According to HSE06 on r2SCAN+rVV10 geometries, La impurity replacing Hf at the 180° DW on (010) in the polar o-phase (Pca2_1) of Hf0.5Zr0.5O2 (tetragonal pattern continued through the wall, zero offset of the polar layers, cation order of alternating c planes, one defect (q = -1) per 53 Å² of wall, located at (0, 0, 0) in the cell of the nonpolar parent) (remark: not checked against measurements; uncorrected for its images' field, which can attract the wall) has a magnitude of the defect energy difference between the two domains of 0.001 eV.
At the LDA on r2SCAN+rVV10 geometries level, an O vacancy at the 180° domain wall on (010) in polar orthorhombic (Pca2₁) HfO2 (wall without tetragonal-mode reversal or polar-layer shift, one q = +2 defect per 53 Å² of wall, located at (0.25, 0.75, 0.25) in the non-polar parent cell, 3-fold O site) (remark: not checked against measurements; uncorrected for its images' field, which can attract the wall) shows a magnitude of the defect energy difference between the two domains of 0.021 eV.
At the r2SCAN+rVV10 level, Sr in place of Hf paired with a vacancy of O at the 180° domain wall on (010) in polar orthorhombic (Pca21) HfO2 (with the tetragonal pattern kept and the polar layers in register, charge 0, defect at (0, 0, 0) and (0.25, -0.25, -0.25) of the non-polar parent's cell, 3-fold O site, one defect per 53 Å² of wall) (remark: not checked against measurements; the defect's form is only metastable; the defect changes its form as the wall passes) shows a magnitude of the defect energy difference between the two domains of 0.428 eV.
At the r2SCAN+rVV10 level, Al in place of Hf paired with a vacancy of O at the 180° domain wall on (010) in polar orthorhombic (Pca21) Hf0.5Zr0.5O2 (with the tetragonal pattern kept and the polar layers in register, cations ordered in planes that alternate along c, charge +1, defect at (0, 0, 0) and (-0.25, -0.25, -0.25) of the non-polar parent's cell, 3-fold O site, one defect per 53 Å² of wall) (remark: not checked against measurements; the defect partly reverses its neighbours; uncorrected for its images' field, which can attract the wall) shows a magnitude of the defect energy difference between the two domains of 0.647 eV.
According to HSE06 on r2SCAN+rVV10 geometries, N impurity replacing O at the 180° DW on (010) in the polar o-phase (Pca2_1) of HfO2 (wall without tetragonal-mode reversal or polar-layer shift, one q = -1 defect per 53 Å² of wall, located at (0.25, 0.75, 0.25) in the non-polar parent cell, 3-fold O site) (remark: not checked against measurements; uncorrected for its images' field, which can attract the wall) has a magnitude of the defect energy difference between the two domains of 0.002 eV.
According to r2SCAN on r2SCAN+rVV10 geometries, an Al_Hf–V_O pair at the 180° domain wall lying in the (100) plane of the polar o-phase (Pca2₁) of HfO2 (with the tetragonal pattern reversed and the polar layers in register, charge +1, defect at (0, 0, 0) and (0.25, -0.25, -0.25) of the non-polar parent's cell, 3-fold O site, one defect per 51 Å² of wall) (remark: not checked against measurements; the defect partly reverses its neighbours; the defect changes its form as the wall passes; uncorrected for its images' field, which can attract the wall) has a magnitude of the defect energy difference between the two domains of 0.663 eV.
According to r2SCAN+rVV10, an Y_Hf–V_O pair at the 180° domain wall lying in the (100) plane of the polar o-phase (Pca2₁) of HfO2 (with the tetragonal pattern reversed and the polar layers in register, charge +1, defect at (0, 0, 0) and (0.25, -0.25, 0.25) of the non-polar parent's cell, 3-fold O site, one defect per 51 Å² of wall) (remark: not checked against measurements; the defect changes its form as the wall passes; uncorrected for its images' field, which can attract the wall) has a magnitude of the defect energy difference between the two domains of 0.014 eV.
At the r2SCAN on r2SCAN+rVV10 geometries level, the Si-on-Hf substitutional defect at a head-to-tail 90° domain wall parallel to (011) in polar o-phase (Pca21) HfO2 (twinning by the b/c axis swap (a,c,b), defect in charge state 0 located at (0.5, 0.5, 0) in the cell of the nonpolar parent structure, one per 74 Å² of twin wall) (remark: not checked against measurements) shows a magnitude of the defect energy difference between the two domains of 0.007 eV.